Computed values

a-HfO₂ (6.7 OH/nm²), reaction O-H* + Hf(NO3)4 → O-Hf(NO3)3* + HNO3 at a full inhibitor layer of acetylacetone (enol) (bound by Hacac + OH* → C5H7O2* + H2O; 3.3 per nm²), lateral cell area 1.19 nm², under 10 Pa of gas by transition-state theory on HSE06-D3(BJ)//r2SCAN+rVV10 (remark: not checked against measurements; one patch of a glass that a learned potential made; the inhibitors move aside, over an unknown barrier; with estimated vibrations) → activation energy from the local Arrhenius slope for gaseous product desorption at 250 °C 0.59 eV, log10(k_des/s⁻¹) of the gaseous product at 250 °C 11.8
amorphous Si3N4 with 4.3 F and 4.3 NH per nm², reaction N-H* + Hf(OtBu)4 → N-Hf(OtBu)3* + tBuOH (Hf(OtBu)4 = tetrakis(tert-butoxo)hafnium), 1.16 nm² cell, gas at 10 Pa by transition-state theory on ωB97M-V//r2SCAN+rVV10 (remark: not checked against measurements; its edge-sharing tetrahedra may be unusually reactive; one patch of a glass that a learned potential made; the slab has a lower form) → activation energy from the local Arrhenius slope for gaseous product desorption at 250 °C 0.80 eV, log10(k_des/s⁻¹) of the gaseous product at 250 °C 10.2
SiOCH, modeled as methylated amorphous SiO₂ with 2.8 Si-CH₃ and 1.4 OH per nm², reaction O-H* + Mn(iPr-amd)2 → O-Mn(iPr-amd)* + HiPr-amd (Mn(iPr-amd)2 = bis(N,N'-diisopropylacetamidinato)manganese), lateral cell area 1.45 nm², under 10 Pa of gas by transition-state theory on HSE06-D3(BJ)//r2SCAN+rVV10 (remark: not checked against measurements; an upper limit; one patch of a glass that a learned potential made; the slab may have a lower form) → activation energy from the local Arrhenius slope for gaseous product desorption at 250 °C 1.55 eV, log10(k_des/s⁻¹) of the gaseous product at 250 °C 4.9